Simulation summary

r²SCAN run on RbReO4 (rubidium perrhenate) (I4_1/a, tetragonal) finished: volume = 18.8 Å³ per atom
r²SCAN run on PbPd5As (P4/mmm, tetragonal), (001) plane strained biaxially by -2.4% finished: volume = 16.5 Å³ per atom